{"formula": "boric oxide", "sg": "Pc, monoclinic", "xc": "DFT-r2SCAN", "energy of formation [eV per atom]": -2.5, "experimental value": "B2O3 (hexagonal, P3121): formation enthalpy = -1273.5 kJ/mol, or -2.6398 eV/atom (298 K)"}